Calculated properties

formula & space group & case & functional & remark & result \\
\hline
VSe$_2$ & No. 186 & - & rVV10+SOC & - & electronic density of states near the Fermi level (within about 0.2 eV) 0.524 states/eV per atom; maximum local spin moment 0.800 μB; largest absolute orbital contribution to an atom's magnetic moment 0.013 μB \\
Pb$_3$SnSeTe$_3$ & No. 123 & +3% biaxial strain in the (001) plane, other dimensions held & HISS+SOC & - & computed bandgap 0.31 eV \\
ScRhCu$_2$ & No. 123 & - & PET-MAD-S 1.6 (machine-learned potential) & without LO-TO splitting & top zone-centre optical mode 265 cm^-1 \\
Li$_2$CdI$_4$ & No. 111 & +1.2% biaxial strain in the (001) plane & DFT (PBEsol) & - & ε(0) 5.9 \\
Ba6S5Te & C2/m & +4.5% shear strain between [001] and [010] & PET-MAD-S 1.6 (machine-learned potential) & - & strain energy 5.202 meV per atom; shear component of the stress tensor 1.084 GPa \\
CsLiGeF$_6$ & No. 149 & - & DFT (PBEsol) & doubtful & hole effective mass m$_h$* harmonically averaged over directions 3.532 m₀ \\
ordered Rb$_{0.5}$K$_{0.5}$AuSe$_{0.25}$S$_{0.75}$ & No. 44 & - & DFT-LDA & - & effective mass of electrons 0.40 m₀ \\
TiCu$_2$Al & No. 10 & - & SevenNet-l3i5 (machine-learned potential) & without LO-TO splitting & top zone-centre optical mode 390 cm^-1 \\